With HSE06 hybrid DFT, we obtain for a (0 1 0) slab of rhombohedral HNiOCl [R3m, rhombohedral] (8.1 Å film) an EA of 3.59 eV.
Calculations on a (1 0 0) slab of monoclinic ZnMg2N2 [C2/m, monoclinic] (9.3 Å film) with r2SCAN meta-GGA yield an EA of 3.41 eV.
When LiI (Fm-3m) is measured, the electron affinity is 1.4 eV. Calculations on the (110) surface of LiI [Fm-3m] (4.2 Å film) with DFT-LDA yield an EA of 2.48 eV.
With DFT (PBEsol), we obtain for a (1 0 0) slab of tetragonal ScGeSe [P4/nmm, tetragonal] (7.3 Å film) an EA of 4.90 eV.
Calculations on a (1 0 0) slab of monoclinic AuLiS2 [C2/m, monoclinic] (10.1 Å film) with DFT (PBEsol) yield an EA of 5.41 eV.
With DFT (PBEsol), we obtain for a (1 0 0) slab of triclinic CaSbO4 [P-1, triclinic] (15.4 Å film) an EA of 4.45 eV.
Calculations on a (0 1 0) slab of monoclinic AlGa4As5 [Cm, monoclinic] (6.0 Å film) with HSE06@PBE yield an EA of 4.56 eV.
With rev-vdW-DF2, we obtain for a (0 1 0) slab of monoclinic Al2Te3 [Cc, monoclinic] (12.7 Å film) an EA of 4.14 eV.
Calculations on a 2D form of monoclinic SbS2 [C2/m, monoclinic] (2 layers) with HLE16 (remark: doubtful) yield an EA of 4.81 eV.
With DFT (PBEsol), we obtain for the (001) surface of SiGe [Pmma] (16.6 Å film, hydrogen-capped) an EA of 3.84 eV.
With MGGAC, we obtain for a (11-20) slab of rhombohedral MgCN2 [R-3m, rhombohedral] (6.5 Å film) an EA of 1.33 eV.
With rSCAN, we obtain for a (0 0 1) slab of orthorhombic MgCaS2 [Cmcm, orthorhombic] (8.2 Å film) an EA of 1.76 eV.
With SCAN, we obtain for a (1 0 0) slab of tetragonal NaRbS [P4/nmm, tetragonal] (4.7 Å film) an EA of 0.80 eV.
With WC, we obtain for a (1 1 0) slab of tetragonal Al2CS [I-42d, tetragonal] (10.6 Å film) an EA of 3.86 eV.
Calculations on a (11-20) slab of trigonal Al2In2PAs3 [P3m1, trigonal] (4.1 Å film) with HSE06 hybrid DFT yield an EA of 3.37 eV.
Calculations on a (1 1 0) slab of cubic CoCaNaH6 [F-43m, cubic] (4.9 Å film) with TASK yield an EA of 1.40 eV.
Calculations on a (10-10) slab of trigonal ZnCd5Te6 [P31m, trigonal] (20.4 Å film) with HSE06 hybrid DFT yield an EA of 3.76 eV.
Calculations on a (1 1 0) slab of monoclinic NbVO4 [C2/c, monoclinic] (8.8 Å film) with r2SCAN+D3(BJ)-ATM yield an EA of 4.38 eV.
With HISS+SOC, we obtain for a (11-20) slab of trigonal Ta2ZrSiC4 [P3m1, trigonal] (6.7 Å film) (remark: doubtful: this k-mesh is coarse for a metal) an EA of 3.27 eV.
Calculations on a (1 0 0) slab of orthorhombic Ga2InAs2Sb [Imm2, orthorhombic] (4.2 Å film) with DFT-LDA yield an EA of 3.81 eV.
With r2SCAN meta-GGA, we obtain for the (110) surface of Cu2SnSSe2 [Cmc21] (5.9 Å film) an EA of 4.57 eV.
With HSE06 hybrid DFT, we obtain for the (010) surface of SrCa3Ge2 [Pmc21] (9.0 Å film) an EA of 2.12 eV.
Calculations on a (11-20) slab of trigonal Zn2MgO3 [P-3m1, trigonal] (9.0 Å film) with DFT-LDA yield an EA of 4.63 eV.
With r2SCAN+SOC, we obtain for a (1 0 0) slab of monoclinic AuCsClF2 [C2/m, monoclinic] (9.4 Å film) an EA of 4.70 eV.
With rev-vdW-DF2+U, we obtain for a sheet of FeC6Sn2N6 [P-3] (1 layer) an EA of 1.90 eV.
Calculations on a 2D form of monoclinic VSCl [C2/m, monoclinic] (2 layers) with HSE12s (remark: doubtful: this k-mesh is coarse for a metal) yield an EA of 4.55 eV.
Calculations on the (10-11) surface of CsNa2Bi [P-3m1] (8.9 Å film) with HSE06 hybrid DFT yield an EA of 2.37 eV.
With DFT (PBEsol), we obtain for a (10-10) slab of trigonal Ga6SbAs5 [P31m, trigonal] (6.1 Å film) an EA of 4.55 eV.
With vdW-DF3-opt2, we obtain for a (11-20) slab of rhombohedral YNaSSe [R3m, rhombohedral] (8.0 Å film) an EA of 2.99 eV.
Calculations on a substitutional Sn impurity at the Bi site in a sheet of Bi2NiF8 (1 in 6) with LDA+U (remark: not the ground state; doubtful) yield an EA of 6.39 eV.
With HSE06 hybrid DFT, we obtain for the (100) surface of Si4C3Ge [Pmn21] (8.0 Å film) an EA of 4.35 eV.
Calculations on a 2D form of rhombohedral ZrNa2Cl6 [R-3, rhombohedral] (2 layers) with DFT-LDA yield an EA of 4.62 eV.